Computed values

Q: What does RPBE//rev-vdW-DF2 give for SiH3N(CH3)2* on Si-terminated C54-TiSi2(111) with 1.7 preadsorbed C6H6* per nm² (slab area 1.82 × 10⁻¹⁴ cm² per cell) (remark: the same calculation in rev-vdW-DF2 missed its lab check on clean surfaces)?
A: The adsorption energy (negative if bound) is -0.03 eV.

Task: estimate the RPBE//rev-vdW-DF2 result for Cu(hfac)(cod) adsorbed on Al/Cu-terminated η2-CuAl(001) (axes b < c < a) (cod: 1,5-cyclooctadiene, hfac: hexafluoroacetylacetonate) (remark: the same calculation in rev-vdW-DF2 missed its lab check; an adsorbed state has a lower form, perhaps behind a barrier; some starts fell apart, so it may be short-lived).
Answer: adsorption energy (negative if bound) -1.13 eV and formation energy (against Cu(s), CH4(g), H2O(g), HF(g) and H2(g)) 19.77 eV

Task: estimate the rev-vdW-DF2 result for CH3 adsorbed on Ru(0001) precovered with 11.8 F per nm² (1.02 nm² cell) (remark: this method missed its lab check on clean surfaces).
Answer: adsorption energy (negative if bound) -1.77 eV and change in adsorption energy from the clean surface (positive if weaker) 0.72 eV

Q: What does RPBE//rev-vdW-DF2 give for SiH3Cl adsorbed on Si-terminated Mo3Si(110) precovered with 17.0 O per nm² (1.35 nm² cell) (remark: the same calculation in rev-vdW-DF2 missed its lab check on clean surfaces; the surface itself rearranges; the layer rearranges into a lower form than its reference; it may split as it lands; the search may have missed a lower arrangement of the layer; may include a further rebuilding of the surface)?
A: The adsorption energy (negative if bound) is 0.14 eV.

Q: What does r2SCAN+rVV10 give for CO adsorption on the bare tetragonal-phase SrTiO3(001) slab, SrO termination (intact molecule, surface coverage 0.83 nm^-2) (remark: the real surface's reconstruction is left out; a bond of the surface opens)?
A: The adsorption energy (negative if bound) is -1.18 eV.

Q: What does rev-vdW-DF2 give for HfCp2Me2 adsorbed on bare θ-TaN(0001), ending in Ta (intact molecule, surface coverage 1.12 nm^-2) (remark: the same calculation in r2SCAN+rVV10 missed its lab check; partly dissociated, with a bond stretched by over 18%; the surface is metastable, as it has a lower form; at best metastable, as a reacted form is lower in r2SCAN+rVV10)?
A: The adsorption energy (negative if bound) is -3.01 eV.

Q: What does optB88-vdW//rev-vdW-DF2 give for CH2CHCCH* on Ir(100) (remark: the same calculation in rev-vdW-DF2 missed its lab check)?
A: The adsorption energy (negative if bound) is -4.29 eV and the formation energy (against CH4(g) and H2(g)) is 2.51 eV.

Q: What does r2SCAN+rVV10//rev-vdW-DF2 give for WOF4 adsorbed on Si-terminated tetragonal WSi2(112) precovered with 7.2 H per nm² (1.24 nm² cell) (remark: the same calculation in rev-vdW-DF2 missed its lab check on clean surfaces)?
A: The adsorption energy (negative if bound) is -0.59 eV.

Q: What does r2SCAN+rVV10//rev-vdW-DF2 give for the Mo(PF3)6 adsorbate on a tetragonal MoSi2(112) slab with Si termination and a pre-existing I adlayer of 3.6 atoms nm⁻² (slab area 1.65 × 10⁻¹⁴ cm² per cell) (remark: the same calculation in rev-vdW-DF2 missed its lab check on clean surfaces)?
A: The adsorption energy (negative if bound) is -0.74 eV and the change in adsorption energy from the clean surface (positive if weaker) is -0.10 eV.

Task: estimate the RPBE//rev-vdW-DF2 result for Al(C2H5)3 adsorbed on Al/Ir-terminated IrAl(110) precovered with 3.9 C2H5 per nm² (1.02 nm² cell) (remark: the same calculation in rev-vdW-DF2 missed its lab check on clean surfaces; an adsorbed state may be short-lived; it may split as it lands).
Answer: adsorption energy (negative if bound) 1.39 eV

Task: estimate the rev-vdW-DF2 result for MoOF4 adsorbed on Mo(110) precovered with 3.6 C2H5 per nm² (1.12 nm² cell) (remark: this method missed its lab check on clean surfaces; the layer rearranges into a higher form than its reference, and a lower one may exist; it may split as it lands).
Answer: adsorption energy (negative if bound) -3.56 eV and change in adsorption energy from the clean surface (positive if weaker) 0.05 eV

Task: estimate the r2SCAN+rVV10 result for EtOH adsorbed on AlN(0001), with three F for every four top Al atoms (intact molecule, surface coverage 1.00 nm^-2) (remark: not checked against measurements; the slab has an unscreened polarization field; a bond of the surface opens).
Answer: adsorption energy (negative if bound) -2.62 eV

Q: What does optB88-vdW//rev-vdW-DF2 give for ZnF2* on Pt(111) (remark: the same calculation in rev-vdW-DF2 missed its lab check)?
A: The adsorption energy (negative if bound) is -1.12 eV and the formation energy (against Zn(s), HF(g) and H2(g)) is -0.81 eV.

Q: What does rev-vdW-DF2//r2SCAN+rVV10 give for W(CO)6 on fluorinated bixbyite Y2O3(111) (3.1 bridging F/nm²) (intact molecule, surface coverage 0.52 nm^-2) (remark: not checked against measurements)?
A: The adsorption energy (negative if bound) is -0.87 eV.

Q: What does RPBE//rev-vdW-DF2 give for Rh(CH2CHCH2)3 adsorbed on Rh(211) precovered with 7.9 NH per nm² (1.78 nm² cell) (remark: the same calculation in rev-vdW-DF2 missed its lab check on clean surfaces; an adsorbed state may be short-lived)?
A: The adsorption energy (negative if bound) is 1.02 eV.

Q: What does rev-vdW-DF2 give for HCN adsorbed on Al/Co-terminated CoAl(110) precovered with 3.3 AlCl per nm² (0.91 nm² cell) (remark: this method missed its lab check on clean surfaces)?
A: The adsorption energy (negative if bound) is -2.54 eV and the change in adsorption energy from the clean surface (positive if weaker) is -0.25 eV.

Q: What does HSE06-D3//r2SCAN+rVV10 give for C2H6 adsorbed on bare β-Si3N4(0001) (coverage 0.67 per nm², intact) (remark: not checked against measurements; the surface is metastable, as it has a lower form; at best metastable, as a reacted form is lower in r2SCAN+rVV10)?
A: The adsorption energy (negative if bound) is -0.61 eV.

Task: estimate the r2SCAN+rVV10//rev-vdW-DF2 result for Al(dmap)(CH3)2 adsorbed on Al/Cu-terminated θ-CuAl2(101) (dmap: 1-dimethylamino-2-propoxide) (remark: the same calculation in rev-vdW-DF2 missed its lab check).
Answer: adsorption energy (negative if bound) -1.68 eV and formation energy (against Al(s), CH4(g), H2O(g), NH3(g) and H2(g)) 3.11 eV

Task: estimate the rev-vdW-DF2//r2SCAN+rVV10 result for Hf(NMe2)4 adsorbed on InP(100)-(2×2), ending in P dimers with one H each (intact molecule, surface coverage 0.72 nm^-2) (remark: not checked against measurements).
Answer: adsorption energy (negative if bound) -0.87 eV

Q: What does HSE06-D3//r2SCAN+rVV10 give for TaCl5 adsorbed on aminated monoclinic HfO2(001), with 3.8 bridging NH2 and 3.8 bridging OH per nm² (intact molecule, surface coverage 0.95 nm^-2) (remark: not checked against measurements; partly dissociated, with a bond stretched by over 18%; the surface is metastable, as it has a lower form)?
A: The adsorption energy (negative if bound) is -2.30 eV.

Task: estimate the r2SCAN+rVV10 result for Si2H6 on the bare (111) surface of bixbyite In2O3 (intact molecule, surface coverage 0.56 nm^-2) (remark: not checked against measurements; at best metastable, as a reacted form is lower in r2SCAN+rVV10).
Answer: adsorption energy (negative if bound) -0.71 eV

Task: estimate the RPBE//rev-vdW-DF2 result for Al(CH3CH(CH2)CH3)Cl2 on the Al/Ru-terminated RuAl(110) surface (remark: the same calculation in rev-vdW-DF2 missed its lab check).
Answer: adsorption energy (negative if bound) -0.98 eV and formation energy (against Al(s), CH4(g), HCl(g) and H2(g)) 0.08 eV

Q: What does RPBE//rev-vdW-DF2 give for NiCp(NO) adsorbed on Al-terminated NiAl(100) (remark: the same calculation in rev-vdW-DF2 missed its lab check; an adsorbate's ring lies on the surface, and has nearly left its metal)?
A: The adsorption energy (negative if bound) is -2.11 eV and the formation energy (against Ni(s), CH4(g), NH3(g), H2O(g) and H2(g)) is 7.48 eV.

Q: What does RPBE-D3//r2SCAN+rVV10 give for SiHMe3 adsorbed on fluorinated rutile SnO2(110), with 4.7 terminal F and 4.7 bridging F per nm² (coverage 0.78 per nm², intact) (remark: not checked against measurements; depends on the slab's thickness; at best metastable, as a reacted form is lower in r2SCAN+rVV10)?
A: The adsorption energy (negative if bound) is -0.34 eV.